DFT results

MnFe3Ni (Fmm2) by LDA → net magnetization 1.43 μ_B/atom
BaIn3Bi2 (C2/m), (001) facet, slab thickness = 7.9 Å by r²SCAN → nearest-neighbor distance averaged over all atoms 3.151 Å, z_max − z_min of the slab's atomic positions 5.998 Å, shortest interatomic distance 2.906 Å
Au2SnBi (Pmmn), (100) facet, slab thickness = 6.6 Å by GGA-PBEsol → E_vac − EF 4.50 eV
MgHg3Te4 (R3m), (11-20) surface, 9.2 Å film by HSEsol (remark: doubtful: it includes the strain energy of another functional's geometry) → specific surface energy 0.23 J/m²
Ca2BiSb (R3m), (11-20) facet, slab thickness = 9.8 Å by LDA (remark: doubtful: it includes the strain energy of another functional's geometry) → specific surface energy 0.74 J/m²
AgCuAl (P21/m), (100) facet, slab thickness = 8.2 Å by WC → average DOS within approximately ±0.2 eV of the Fermi level 0.314 states/eV per atom
Y4CoNi3Sn2 (Cm) by r²SCAN → volume per atom 20.1 Å3/atom
MgNi2Ga (P4/mmm), (110) facet, slab thickness = 6.2 Å by HISS+SOC → computed band gap 0.00 eV
wolframite-type scandium tantalate, Hf_Ta defect, substituted fraction x = 1/4 by BEEF-vdW → net magnetic moment of the simulation cell (spin only) 1 Bohr magnetons, maximum atom-resolved spin moment 0.121 Bohr magnetons
Ga4Se3S2 (C2/m) by HSE06 → average DOS within approximately ±0.4 eV of the Fermi level 0.169 states/eV per atom
corundum-type indium oxide (R-3c) by DD-r²SCANH → computed widest gap in the density of states around EF 3.634 eV, computed E_gap (HOMO-LUMO) 3.634 eV; vs observed: band gap = 3.0 eV (corundum type, approximate)
Zr5Te4 (I4/m) by r²SCAN → average DOS within approximately ±0.4 eV of the Fermi level 0.626 states/eV per atom